DFT results

When the V_O+H complex in a-InSiO with In:Si = 14:1 (charge +1, H coordinated by 2 In (1.84 Å, 2.08 Å), nearest-neighbour O of H at 2.61 Å) is calculated with r²SCAN (remark: a learned potential made the glass; this method's wavenumbers just missed their lab check), the frequency of the highest harmonic H mode is 1446 cm⁻¹ and the net atomic charge of H from Bader analysis is -0.47 e.

When an O vacancy holding one H in amorphous In-Si-Zn oxide (In:Si:Zn = 3:1:2) (charge -1, with H bonded to Zn at 1.58 Å, In at 2.03 Å, and 2.48 Å from the nearest O) is calculated with r²SCAN (remark: a learned potential made the glass; this method's wavenumbers just missed their lab check), the frequency of the highest harmonic H mode is 1829 cm⁻¹ and the net atomic charge of H from Bader analysis is -0.48 e.